DFT results

[r2SCAN] ReTiPb₂O₆(11-2) slab (space group #12): specific surface energy = 0.95 J/m²
[r2SCAN] Al₈Co₂Fe₃(211) slab (space group #217): specific surface energy = 1.68 J/m²
[r2SCAN+rVV10] MoCs₈As₁₄O₄(011) slab (space group #5) (remark: perhaps lowered by a distortion): specific surface energy = 0.20 J/m²
[r2SCAN] Pd₁₃S₂(001) slab (space group #2): specific surface energy = 1.08 J/m²
[r2SCAN] Mn22GaB6 (space group Fm-3m), (110) surface: specific surface energy = 2.17 J/m²
[r2SCAN] Fe₅Mn(331) slab (space group #216): specific surface energy = 2.18 J/m²
[r2SCAN+rVV10] CdAgTeI(10-13) slab (space group #156): specific surface energy = 0.33 J/m²
[r2SCAN] Co₄LaB₄(130) slab (space group #86), spin polarization neglected: specific surface energy = 1.82 J/m²